DFT results

Q: What does DFT-r2SCAN give for Lu$_6$Zn$_{23}$ (Fm$\bar{3}$m, No. 225)?
A: The interband imaginary permittivity ε″ at 0.5 eV is 64, the interband imaginary permittivity ε″ at 0.75 eV is 50, the interband imaginary permittivity ε″ at 1 eV is 50, the interband imaginary permittivity ε″ at 1.25 eV is 45, the interband imaginary permittivity ε″ at 1.5 eV is 41 and the interband imaginary permittivity ε″ at 2 eV is 24.

Task: estimate the r2SCAN+rVV10 result for CsSrNbSe$_4$ (P2$_1$/m, No. 11).
Answer: VB1–VB2 splitting 0.01 eV